DFT results

When spinel MgSc2Te4 is calculated with r2SCAN+rVV10, the net spin moment is 0.00 μB per atom.
We ran r2SCAN on rhombohedral Co12Ga3Ge (R-3m) and found that its net spin moment is 1.23 μB per atom.
We ran HSE06+D3 on rhombohedral MgSeTeZn (R3m) and found that its net spin moment is 0.00 μB per atom.
When cubic Mg6O8V (Fm-3m) is calculated with r2SCAN+U (remark: the magnetic order is undecided), the net spin moment is 0.07 μB per atom.
When orthorhombic HfO3Sr (Cmcm) is calculated with r2SCAN+rVV10, the net spin moment is 0.00 μB per atom.
We ran r2SCANh on triclinic Be8Cd8P31SbSn16 (P1) and found that its net spin moment is 0.00 μB per atom.
When hexagonal Ba2Ge3Mg6 (P-62m) is calculated with r2SCAN, the net spin moment is 0.00 μB per atom.
When hexagonal GdInO3 is calculated with HSE06 (remark: the magnetic order is undecided), the net spin moment is 0.47 μB per atom.
We ran r2SCAN+rVV10 on hexagonal Ni2P (P-62m) and found that its net spin moment is 0.00 μB per atom.
When monoclinic MgNb36O96Sr5 (C2) is calculated with r2SCAN, the net spin moment is 0.00 μB per atom.
We ran r2SCAN on orthorhombic Ir3Si (Cmcm) and found that its net spin moment is 0.00 μB per atom.
We ran vdW-DF3-opt2 on monoclinic Cl4KSb (P2/c) and found that its net spin moment is 0.00 μB per atom.
When In8Mo12O47 (P1) is calculated with r2SCAN, the net spin moment is 0.00 μB per atom.
We ran r2SCAN+rVV10 on tetragonal As16Cd3CoIn8Sn4 (I-4m2) and found that its net spin moment is 0.00 μB per atom.
We ran r2SCAN on orthorhombic BCMoNb (Cmcm) and found that its net spin moment is 0.00 μB per atom.
When trigonal CoMoTi4 (P3m1) is calculated with r2SCAN, the net spin moment is 0.35 μB per atom.